rVV10 run on Mn2PI [P3m1] finished: net magnetization = 0.0 μ_B/atom